Computed values

Compound & Symmetry & Method & Result \\
\hline
Cs3AlO3 & P21/c & r2SCAN shifted to the HSE06 gap & n (λ = 589 nm, E at 55° to c) 1.77; n (E ∥ b, λ = 589 nm) 1.78; refractive index for 589 nm light polarised at an angle of 31° to the a-axis 1.80 \\
monoclinic Cs$_{3}$KPu$_{2}$Br$_{9}$ & #12 & r2SCAN+rVV10 & total magnetic moment per atom 0.00 Bohr magnetons per atom \\
tetragonal Ba$_{2}$SrHf$_{2}$O$_{7}$ & #139 & r²SCAN & electric field gradient V$_{zz}$ at Ba -6.63 ×10²¹ V/m²; Ba quadrupolar asymmetry parameter η$_{Q}$ 0.00; Ba quadrupolar coupling constant C$_{Q}$ (absolute value) 37.8 MHz; highest NQR transition frequency for Ba 18.9 MHz; electric field gradient V$_{zz}$ at Sr 0.56 ×10²¹ V/m²; Sr quadrupolar asymmetry parameter η$_{Q}$ 0.00 \\
trigonal BaPtV$_{2}$O$_{8}$ & #147 & r²SCAN & elastic shear modulus 32.1 GPa; Young's modulus 76.6 GPa; ν 0.19; calculated density 5.39 g/cm³; K 40.7 GPa; elastic anisotropy index Aᵁ 0.79 \\
orthorhombic Hf$_{3}$Mn & #71 & r²SCAN & computed band gap with SOC 0.00 eV \\
rhombohedral Li$_{2}$MnSnBr$_{6}$ & #146 & r2SCAN+U+rVV10 & computed smallest direct band-gap energy E$_{g}$,dir 3.35 eV; computed band gap with SOC 3.11 eV \\
monoclinic C$_{13}$H$_{18}$N$_{2}$O$_{4}$ & #9 & HSE06 & computed bandgap 4.09 eV \\
tetragonal NbPd$_{15}$Zn$_{4}$ & #123 & r²SCAN & n(Nb 4d) per atom summed over filled states 3.9; normalized first moment of the occupied Nb 4d projected density of states about E$_{F}$ -3.21 eV; n(Pd 4d) per atom summed over filled states 9.4; normalized first moment of the occupied Pd 4d projected density of states about E$_{F}$ -2.73 eV; n(Zn 3d) per atom summed over filled states 10; normalized first moment of the occupied Zn 3d projected density of states about E$_{F}$ -6.95 eV \\
Y2Ga2Te & R-3m & r²SCAN & elastic shear modulus 51.6 GPa; Young's modulus 124 GPa; ν 0.21; calculated density 6.07 g/cm³; K 70.1 GPa; elastic anisotropy index Aᵁ 0.59 \\
monoclinic MgHgTe$_{2}$ & #15 & r2SCAN+rVV10 & hole eff. mass (15° from bc-plane normal) 0.48 m_e; b-axis hole effective mass 0.61 m_e; effective hole mass along a direction tilted 15° from the c axis 2.1 m_e \\
C12H24Br8Fe3N24 & P-3 & r2SCAN+rVV10 & formation energy from the elements -0.08 eV atom⁻¹ \\
Ni2IrSe4 & Imma & r²SCAN & avg. Bader vol. (Ni) 12.6 Å3; avg. Bader vol. (Ir) 16.9 Å3; avg. Bader vol. (Se) 21.7 Å3 \\
rhombohedral La$_{2}$Pd$_{6}$SnB & #166 & r²SCAN & avg. Bader vol. (La) 22.2 Å3; avg. Bader vol. (Pd) 20.2 Å3; avg. Bader vol. (Sn) 22.8 Å3; avg. Bader vol. (B) 6.2 Å3 \\
monoclinic K$_{2}$TcBr$_{2}$F$_{4}$ & #12 & r²SCAN & energy above the ground-state hull 50 meV/atom; E$_{coh}$ per atom 3.86 eV atom⁻¹; calculated density 3.55 g/cm³ \\
rhombohedral NiIr & #166 & r²SCAN & computed band gap with SOC 0.00 eV \\
orthorhombic AgPdSbSe$_{3}$ & #19 & r2SCAN+rVV10 shifted to the HSE06 gap & a-axis refractive index at 589 nm 3.82; n (E ∥ b, λ = 589 nm) 3.99; RI at 589 nm (along c) 5.27 \\